Relaxed structures from a DFT study of the gas-phase protolysis Rh(hfac)(CO)2 + (CH3)3CNH2 → Rh((CH3)3CNH)(CO)2 + Hhfac; Hhfac: hexafluoroacetylacetone (enol), hfac: hexafluoroacetylacetonate

They can include metastable forms and fragments. Learned potentials proposed many of the starting structures.

The reactants' complex (11 C, 6 F, 12 H, 1 N, 4 O and 1 Rh atoms, singlet), relaxed in ωB97X-D3(BJ):
35
pbc="F F F"
Rh -0.234 2.119 1.004
C -1.761 2.989 1.543
O -2.714 3.531 1.863
C 0.772 3.065 2.288
O 1.372 3.64 3.061
O 0.913 -0.384 -2.161
C 1.919 -0.945 -1.746
C 2.606 -0.738 -0.497
H 3.432 -1.399 -0.239
C 2.234 0.259 0.377
O 1.361 1.154 0.149
C 2.917 0.341 1.755
F 3.877 -0.576 1.936
F 1.999 0.169 2.734
F 3.468 1.556 1.937
C 2.528 -2.069 -2.636
F 3.83 -1.835 -2.889
F 2.448 -3.259 -1.999
F 1.891 -2.182 -3.801
C -2.409 -0.944 -1.421
H -3.082 -0.308 -2.021
H -2.946 -1.876 -1.188
H -1.529 -1.192 -2.033
C -1.99 -0.231 -0.13
C -3.221 0.174 0.681
H -3.828 0.921 0.143
H -3.857 -0.706 0.86
H -2.938 0.589 1.659
C -1.067 -1.122 0.703
H -0.746 -0.604 1.62
H -1.597 -2.042 0.994
H -0.171 -1.407 0.134
N -1.226 1.005 -0.503
H -0.431 0.719 -1.089
H -1.821 1.587 -1.088
